At the r2SCAN level, ordered W0.5Mo0.5C (space group Pmm2) shows an average volume per atom of 10 A^3/atom.